Calculated properties

When the reaction Ru(CH3NC(CH2)NCH3)(Me-amd)* → Ru(Me-amd)* + CH3NC(CH2)NCH3* on Ru(10-11) (Me-amd: N,N'-dimethylacetamidinate) is calculated with harmonic transition-state theory on rev-vdW-DF2 (remark: this method missed its lab check on barriers; no saddle was found on the path), the log10 of the forward rate constant in s⁻¹ (200 °C) is -4.2, the log10 of the forward rate constant in s⁻¹ (300 °C) is -0.9, the log10 of the forward rate constant in s⁻¹ (400 °C) is 1.5 and the log10 of the backward rate constant in s⁻¹ (300 °C, per site at unit coverages) is 0.6.
When the elementary step CC(O)CC(C)O* + * → CC(C)O* + CCO* on Mo(321) is calculated with harmonic transition-state theory on RPBE//rev-vdW-DF2, the log10 of the forward rate constant in s⁻¹ (200 °C) is 1.7, the log10 of the forward rate constant in s⁻¹ (300 °C) is 3.8, the log10 of the forward rate constant in s⁻¹ (400 °C) is 5.3 and the log10 of the backward rate constant in s⁻¹ (300 °C, per site at unit coverages) is 0.3.
When the reaction Rh(MeCp)* + O* → Rh* + cyclo[C(CH3)(O)CHCHCHCH]* on Rh(111) is calculated with harmonic transition-state theory on optB88-vdW//rev-vdW-DF2 (remark: the same calculation in rev-vdW-DF2 missed its lab check on barriers; the saddle is only one stage's, and another may be higher; a much lower path may exist; DFT didn't follow the whole path), the log10 of the forward rate constant in s⁻¹ (200 °C, per site at unit coverages) is -9.1, the log10 of the forward rate constant in s⁻¹ (300 °C, per site at unit coverages) is -5.3, the log10 of the forward rate constant in s⁻¹ (400 °C, per site at unit coverages) is -2.7 and the log10 of the backward rate constant in s⁻¹ (300 °C, per site at unit coverages) is 6.0.
When the reaction CH3CC(O)CCHCHC* + O* → CH2CC(O)CCHCHC* + OH* on Ir(111) is calculated with harmonic transition-state theory on rev-vdW-DF2 (remark: this method missed its lab check on barriers), the log10 of the forward rate constant in s⁻¹ (200 °C, per site at unit coverages) is 1.3, the log10 of the forward rate constant in s⁻¹ (300 °C, per site at unit coverages) is 3.4, the log10 of the forward rate constant in s⁻¹ (400 °C, per site at unit coverages) is 4.9 and the log10 of the backward rate constant in s⁻¹ (300 °C, per site at unit coverages) is 3.3.